TiTa₃ (space group Immm, no. 71) / r²SCAN / E_f: 0.1 eV atom⁻¹
orthorhombic NiGe(001) deposited on rhombohedral Ga₂O₃(011̄2) / r2SCAN+rVV10 (remark: this method failed a lab check: work of separation) / work of separation per unit area: 1.43 J/m²
film of monoclinic TaSb₂(201̄) on cubic MgO(100) / r2SCAN+rVV10 with HSE06 band edges (remark: this method failed a lab check: a barrier's change between two metals on one substrate) / electron injection barrier: 4.77 eV / hole injection barrier: 1.92 eV
P63/mmc NiSb(10-11) on Fm-3m MgO(100) / r2SCAN+rVV10 / shortest interfacial contact distance: 1.97 Å / interface dipole potential step ΔV: 1.43 eV
Fm-3m SrCl2(110) on R-3m SrCN2(01-12) / r2SCAN+rVV10 with HSE06 band edges / valence-band offset (SrCl₂ minus SrCN₂): -1.90 eV / conduction-band offset (SrCl₂ minus SrCN₂): 0.338 eV
In₀.₁₂₅Al₀.₃₁₂₅Ga₀.₅₆₂₅As/Ge interface (substrate: Ge(110)) / HSE06+SOC (remark: this method failed a lab check: barrier for electrons) / conduction-band offset (Ge minus In₀.₁₂₅Al₀.₃₁₂₅Ga₀.₅₆₂₅As): -0.174 eV
Ta₄CN₃ (space group P6̄m2, no. 187) / r²SCAN / magnetic moment: 0.0 μB/atom
hexagonal Zr(0001) deposited on hexagonal MnSb(101̄0), coincidence cell 2 / r2SCAN+rVV10 / work of separation per unit area: 2.68 J/m² / shortest interfacial contact distance: 2.81 Å / ΔΦ (Zr relative to MnSb): -0.284 eV
Ba₃LaN₂Br (space group R3m, no. 160) / r2SCAN+rVV10 (remark: the crystal is unstable) / −ΔE for reaction with Mg(s): 0.66 eV per Mg atom
Fm-3m Co(110) on R-3m CuAlO2(01-12) / r2SCAN+rVV10 with HSE06 band edges (remark: this method failed a lab check: a barrier's change between two metals on one substrate) / electron injection barrier: 1.64 eV / hole injection barrier: 1.85 eV
MgS/MgS0.75Te0.25 on GaAs(001) / HSE06+SOC / conduction-band offset (MgS₀.₇₅Te₀.₂₅ minus MgS): -0.0288 eV / computed energy gap of MgS: 4.53 eV / computed energy gap of MgS₀.₇₅Te₀.₂₅: 2.95 eV
barium in aluminum at 600 K / r²SCAN / GB segregation free energy: -2.36 eV / E_seg at the most stable site: -3.55 eV / ΔV per solute atom: 32.8 Å3
calcium tetrafluoroborate (space group P4/nnc, no. 126) / r²SCAN / shear modulus of elasticity: 18 GPa / tensile modulus: 44 GPa
cubic Co₂FeAl(100) deposited on cubic MgS(100) / r2SCAN+rVV10 / shortest interfacial contact distance: 2.25 Å / interface dipole potential step ΔV: 1.35 eV
film of orthorhombic SrZrO₃(101) on cubic Si(100) / r2SCAN+rVV10 with HSE06 band edges / valence-band offset (SrZrO₃ minus Si): -3.43 eV / conduction-band offset (SrZrO₃ minus Si): 0.760 eV
cubic SrF₂(111) deposited on cubic NaBr(100) / r2SCAN+rVV10 / work of separation per unit area: 0.250 J/m² / shortest interfacial contact distance: 2.46 Å / interface dipole potential step ΔV: -0.263 eV
MgB₂C₂ (space group Cmce, no. 64) / r²SCAN / computed minimum vertical gap between the valence and conduction bands: 1.47 eV
Ge/GaAs₀.₆₂₅P₀.₃₇₅ interface (substrate: GaAs(110)) / HSE06+SOC (remark: this method failed a lab check: barrier for electrons) / conduction-band offset (GaAs₀.₆₂₅P₀.₃₇₅ minus Ge): 0.142 eV
cubic NaBr(110) deposited on orthorhombic CsS(011), coincidence cell 2 / r2SCAN+rVV10 / work of separation per unit area: 0.320 J/m² / shortest interfacial contact distance: 2.93 Å / interface dipole potential step ΔV: 1.40 eV
ZnPS₃/MoO₃ heterobilayer / r2SCAN+rVV10 with HSE06 band edges (remark: unreliable, as it has next to no gap; this method failed a lab check: barrier for holes) / valence-band offset (MoO₃ minus ZnPS₃): -2.49 eV
InAlN2 (space group Pna21) / r²SCAN / D_calc: 5.54 g cm⁻³ / energy relative to competing phases: 14 meV/atom / E_coh: 4.74 eV atom⁻¹
ZnS₀.₁₈₇₅Te₀.₈₁₂₅/GaAs₀.₂₅Sb₀.₇₅ interface (substrate: InP(110)) / HSE06+SOC (remark: this method failed a lab check: barrier for electrons) / conduction-band offset (GaAs₀.₂₅Sb₀.₇₅ minus ZnS₀.₁₈₇₅Te₀.₈₁₂₅): -0.377 eV
Fm-3m Pd(111) on I4/mmm In(110) / r2SCAN+rVV10 / work of separation per unit area: 3.15 J/m² / shortest interfacial contact distance: 2.58 Å / ΔΦ (Pd relative to In): 1.18 eV
P63/mmc Ti3Al(20-21) on F-43m CuI(110) / r2SCAN+rVV10 / shortest interfacial contact distance: 2.36 Å / interface dipole potential step ΔV: -0.0297 eV